First-principles data

Calculations on the (110) surface of Re$_{4}$W$_{3}$Zr$_{5}$Si$_{6}$ (Amm2) with r²SCAN yield an E$_{vac}$ − E$_{F}$ of 3.61 eV. With HSE, we obtain for CrLu$_{2}$O$_{6}$ (C2/c) a computed minimum direct energy gap of 2.97 eV.